{"formula": "tetragonal Sc5Rh4Pt", "sg": "P4/mmm", "xc": "r²SCAN", "states at the Fermi level [per eV per atom]": 0.41}
{"formula": "orthorhombic CaYPt2", "sg": "Amm2", "xc": "r²SCAN", "formation energy [eV/atom]": -1.15}
{"formula": "triclinic C13H12Cl2N4OS", "sg": "P-1", "xc": "r2SCAN+rVV10", "quadrupole coupling size (S) [MHz]": 42.0, "highest NQR line (S) [MHz]": 22.5}
{"formula": "hexagonal Na6MoAs4", "sg": "P63mc", "xc": "HSE", "theoretical band gap [eV]": 1.33}
{"formula": "Rb3Ag2VBr9", "sg": "P-3m1", "xc": "HSE", "theoretical band gap [eV]": 0.00}
{"formula": "monoclinic MgZr6Zn2", "sg": "C2/m", "xc": "r²SCAN", "theoretical band gap [eV]": 0.00}
{"formula": "tetragonal Pd4CuSb2", "sg": "P4/mmm", "xc": "r²SCAN", "interband ε2 (3 eV)": 8.0, "interband ε2 (5 eV)": 7.4}
{"formula": "trigonal Na2CeF6", "sg": "P321", "xc": "r²SCAN", "energy above hull [meV/atom]": 0.0, "cohesive energy [eV/atom]": 4.86, "density [g/cm³]": 4.43}
{"formula": "orthorhombic CuAgAu2", "sg": "Pmm2", "xc": "r²SCAN", "permittivity at 633 nm (ε1)": -11, "permittivity at 633 nm (ε2)": 7.4}
{"formula": "CaSn2Te4", "sg": "Cmcm", "xc": "r2SCAN+rVV10", "absorption of a small sphere in water (400 to 700 nm) [μm²/μm³]": 11, "absorption of a small sphere in water (700 to 1350 nm) [μm²/μm³]": 3.3}
{"formula": "Y4Pd2Zn5", "sg": "P2/m", "xc": "r²SCAN", "unscreened plasma energy of free electrons [eV]": 3.74, "least unscreened plasma energy over polarisations [eV]": 3.19, "lowest plasmon [eV]": 12.58, "plasmonic quality −ε1/ε2 at 633 nm": 0.61, "sunlight absorbed by an opaque piece [%]": 34, "daylight through a 10 nm film [%]": 34}
{"formula": "rhombohedral La2ZnSnO6", "sg": "R-3", "xc": "r²SCAN", "electron density of states mass [m_e]": 0.56, "effective density of conduction states at 300 K [per cm³]": 1.1e+19, "distance to the next conduction band [eV]": 0.66, "hole mass [m_e]": 1.3, "hole density of states mass [m_e]": 7.3, "effective density of valence states at 300 K [per cm³]": 4.9e+20}